First-principles data

NiCo5Fe2 in I4/mmm, tetragonal, under uniaxial strain of -2% in the [001] direction by r²SCAN -> average volume per atom 11.0 Å^3/atom